DFT results

Formula	Symmetry	System	Method	Remark	Result
Pt<sub>2</sub>Al<sub>3</sub>	P-3m1, no. 164	free-standing 0.98 nm diameter [2-1-10] nanowire, 20 atoms/cell, cell formula Al<sub>12</sub>Pt<sub>8</sub>	PBEsol on rescaled r²SCAN geometries	this method missed its lab check on elements' work functions; partly reconstructed from the ideal cut	work function 4.31 eV
HfN	Fm-3m, no. 225	free-standing 0.8 nm diameter [110] nanowire, 14 atoms/cell, cell formula Hf<sub>7</sub>N<sub>7</sub>	RPBE on rescaled r²SCAN geometries	this method missed its lab check on elements' work functions	work function 3.43 eV
PdSi	Pnma, no. 62	free-standing 1.12 nm thick (100) film, 16 atomic layers thick, Si surface and Pd subsurface layers on each side, 0.97 Å apart before relaxation	RPBE on rescaled r²SCAN geometries	this method missed its lab check on elements' work functions	work function 4.71 eV
initially bare Al(100), after adsorbing 3.1 S per nm²	-	1.27 nm² cell	rev-vdW-DF2//r²SCAN+rVV10	a rebuilt layer, which a real surface needn't reach; r2SCAN+rVV10 missed its lab check on level shifts	work function 4.67 eV; change in work function from the unmodified surface 0.23 eV
an adlayer of CH3 on Al-terminated Ni2Al3(10-11)	-	1.21 nm² cell	rev-vdW-DF2	the surface itself rearranges; may be far too high, as forms that rebuild the surface were set aside	work function (11.6 per nm²) 4.21 eV; mean Bader charge per adsorbate (11.6 per nm²) -0.76 e
initially bare NbN(100) after substitution of 10.3 N/nm² by O	-	0.78 nm² surface cell	RPBE//r²SCAN+rVV10	a rebuilt layer, which a real surface needn't reach	work function 3.84 eV; change in work function from the unmodified surface 0.84 eV
RhSi	Pnma, no. 62	free-standing 1.91 nm thick (001) film, 24 atomic layers thick, Si surface and Rh subsurface layers on each side, 0.93 Å apart before relaxation	r²SCAN	this method missed its lab check on elements' work functions	work function 4.80 eV
adlayer of acac on Al/Cu-terminated θ-CuAl2(101)	-	1.88 nm² cell, acac: acetylacetonate	rev-vdW-DF2	the surface itself rearranges; at best metastable in rev-vdW-DF2	work function (3.7 per nm²) 2.52 eV; mean Bader charge per adsorbate (3.7 per nm²) -1.11 e
W<sub>2</sub>N	I4<sub>1</sub>/amd, no. 141	free-standing 0.21 nm thick (100) film, number of atomic layers N = 1	RPBE on rescaled r²SCAN geometries	this method missed its lab check on elements' work functions	work function 4.47 eV
Pt	Fm-3m, no. 225	free-standing 1.13 nm thick (111) film, 5 atomic layers thick, top surface covered by an ordered hydrogen overlayer at 7.5 atoms nm⁻²	PBEsol	this method missed its lab check on elements' work functions	work function (mean of the top and bottom faces) 5.72 eV
MoSi2	I4/mmm	free-standing 2 nm diameter [110] nanowire, 106 atoms per repeat, as Mo36Si70	PBEsol on rescaled r²SCAN geometries	this method missed its lab check on elements' work functions	work function 4.37 eV
RuSi	Pm-3m, no. 221	free-standing 2.27 nm thick (110) film, 11-layer slab	RPBE on rescaled r²SCAN geometries	this method missed its lab check on elements' work functions	work function 4.80 eV
initially bare Pd(100), after adsorbing 19.8 Cl per nm²	-	1.21 nm² cell	rev-vdW-DF2//r²SCAN+rVV10	a rebuilt layer, which a real surface needn't reach; its electronic state is in doubt; r2SCAN+rVV10 missed its lab check on level shifts; r2SCAN+rVV10's magnetism here may be an artefact	work function 6.11 eV; change in work function from the unmodified surface 0.72 eV
AuAl<sub>2</sub>	Fm-3m, no. 225	free-standing 0.21 nm thick (110) film, number of atomic layers N = 1	RPBE on rescaled r²SCAN geometries	this method missed its lab check on elements' work functions	work function 4.09 eV
an adlayer of RuCp on Al/Ru-terminated RuAl(110)	-	1.01 nm² cell	rev-vdW-DF2	-	work function (1.0 per nm²) 4.21 eV; mean Bader charge per adsorbate (1.0 per nm²) -0.37 e; work function (2.0 per nm²) 3.99 eV; mean Bader charge per adsorbate (2.0 per nm²) -0.43 e; work function (3.0 per nm²) 3.91 eV; mean Bader charge per adsorbate (3.0 per nm²) -0.46 e
Pd<sub>2</sub>Al<sub>3</sub>	P-3m1, no. 164	free-standing 0.8 nm thick (10-10) film, 7-atomic-layer slab with two Al-terminated surfaces	PBEsol on rescaled r²SCAN geometries	this method missed its lab check on elements' work functions	work function 4.02 eV